{"formula": "HfTiCN", "sg": "No. 187", "case": "superlattice with a 4 + 4 repeat", "xc": "DFT (LDA)", "density of states within about 0.4 eV of the Fermi level [states/eV per atom]": 0.258}
{"formula": "HfNbCN", "sg": "P3m1", "xc": "r²SCAN+rVV10", "density of states within about 0.4 eV of the Fermi level [states/eV per atom]": 0.171}
{"formula": "AgAu", "sg": "P3m1", "case": "4 + 4 superlattice", "xc": "DFT-PBE", "remark": "doubtful", "density of states within about 0.4 eV of the Fermi level [states/eV per atom]": 0.280}
{"formula": "ordered In0.5Al0.5Sb0.5As0.5", "sg": "No. 156", "case": "superlattice with a 2 + 2 repeat", "xc": "PBEsol+D3", "density of states within about 0.4 eV of the Fermi level [states/eV per atom]": 0.045}
{"formula": "ordered Hf0.5Zr0.5Se0.5Te1.5", "sg": "No. 156", "case": "superlattice with a 2 + 2 repeat", "xc": "PBE+D3(BJ)", "density of states within about 0.4 eV of the Fermi level [states/eV per atom]": 0.296}
{"formula": "MgAu3", "sg": "P63/mmc", "xc": "DFT-r2SCAN", "remark": "doubtful", "density of states within about 0.4 eV of the Fermi level [states/eV per atom]": 0.287}
{"formula": "MnFe2Co", "sg": "P-6m2", "xc": "RPBE", "remark": "doubtful", "density of states within about 0.4 eV of the Fermi level [states/eV per atom]": 1.318, "spin polarisation near the Fermi level [%]": -12.89, "largest spin moment on one atom [μB]": 1.568}
{"formula": "ordered ZrTa0.5Nb0.5N2", "sg": "No. 11", "case": "superlattice with a 2 + 2 repeat", "xc": "AM05", "density of states within about 0.4 eV of the Fermi level [states/eV per atom]": 0.337}
{"formula": "ZrSnSe2S2", "sg": "No. 35", "case": "superlattice with a 2 + 2 repeat", "xc": "SCAN", "density of states within about 0.4 eV of the Fermi level [states/eV per atom]": 0.145}
{"formula": "InAuB2C2", "sg": "P-3m1", "xc": "DFT (LDA)", "density of states within about 0.4 eV of the Fermi level [states/eV per atom]": 0.347}
{"formula": "ordered Mo0.25W0.75", "sg": "No. 166", "xc": "revPBE", "density of states within about 0.4 eV of the Fermi level [states/eV per atom]": 0.504}
{"formula": "Ti4CN3", "sg": "Cmmm", "xc": "DFT-PBEsol", "density of states within about 0.4 eV of the Fermi level [states/eV per atom]": 0.356}
{"formula": "TiMoSi2", "sg": "No. 187", "xc": "rSCAN", "density of states within about 0.4 eV of the Fermi level [states/eV per atom]": 0.536}
{"formula": "ordered AlAs0.5P0.5", "sg": "No. 47", "case": "superlattice with a 3 + 3 repeat", "xc": "SCAN", "density of states within about 0.4 eV of the Fermi level [states/eV per atom]": 0.288}
{"formula": "LaThZn4", "sg": "No. 47", "case": "superlattice with a 1 + 1 repeat", "xc": "DFT-PBEsol", "density of states within about 0.4 eV of the Fermi level [states/eV per atom]": 0.843}
{"formula": "Pd4SnPbGe2", "sg": "No. 6", "case": "superlattice with a 1 + 1 repeat", "xc": "WC", "density of states within about 0.4 eV of the Fermi level [states/eV per atom]": 0.302}